First-principles data

When TiMoGe2 (Imm2) is calculated with r2SCAN+D3(BJ)-ATM, the volume per atom is 15.2 Å³ per atom.

When Cd2Ga2O5 (R3m) (on the lattice of Cd2In2O5) is calculated with DFT-HSE06, the calculated E_g is 1.24 eV.

When SnSiC (P-3m1) (cell parameters taken from GeSiC) is calculated with DFT-PBEsol, the DOS near E_F (about ±0.2 eV) is 0.145 states/eV per atom.

We ran r2SCAN+rVV10 on NbB2 (R-3m) and found that its DOS near E_F (about ±0.2 eV) is 0.486 states/eV per atom and its average Fermi velocity is 4.999 10⁵ m/s.